With BEEF-vdW, we obtain for NbSeSn₂Te₇Zr in Pm (remark: doubtful: it includes the strain energy of another functional's geometry) an enthalpy of mixing ΔH_mix from the Pm end members ZrNbSn₂Te₈ and ZrNbSn₂Se₈ of -13.94 meV per atom.
With BEEF-vdW, we obtain for ZrNbSn2Te4Se4 in Pm (remark: doubtful: it includes the strain energy of another functional's geometry) an enthalpy of mixing ΔH_mix from the Pm end members ZrNbSn₂Te₈ and ZrNbSn₂Se₈ of -4.218 meV per atom.